Experiment gives S (Fddd) a band gap of 2.6 eV (300 K). We ran DFT-r2SCAN on sulfur in P3_121 (remark: doubtful: it relaxed to a cell whose proportions differ from the given one's by over 8%) and found that its computed band gap is 2.34 eV. When AlBN2 in R3m is calculated with SCAN, the computed band gap is 3.70 eV. We ran DFT-r2SCAN on GeHf2Si3 in C2 and found that its computed band gap is 0.00 eV. When Co6MoNb in P-6m2 (-2.25% uniaxial strain along [0001], other dimensions held) is calculated with DFT-PBE, the computed band gap is 0.00 eV. When a free-standing 2D crystal of BiMnSbTe4 (+2.4% biaxial strain in its plane) is calculated with PBE+U, the computed band gap is 0.54 eV. When AuAgCl2 in R3m is calculated with HSE06@PBE, the computed band gap is 1.12 eV. We ran DFT-PBE on Al3Ga2InN6 in Cm (at 16 GPa) and found that its computed band gap is 2.36 eV. When CdPbSeTe in R3m (-1.6% uniaxial strain along [0001]) is calculated with PBEsol0, the computed band gap is 1.10 eV. We ran LAK on N8Pb3Si3 in R3 (on the lattice of Ge3Si3N8) and found that its computed band gap is 1.69 eV. We ran DFT-r2SCAN on Pt3Ni4Ge3Si in P3m1 (+1.6% biaxial strain in the (0001) plane) and found that its computed band gap is 0.00 eV. When SnSi5Ge6 in P3m1 (+1.5% biaxial strain in the (0001) plane) is calculated with DFT-HSE06, the computed band gap is 0.00 eV. When CsCl-type HgLi is calculated with DFT-PBE, the computed band gap is 0.00 eV.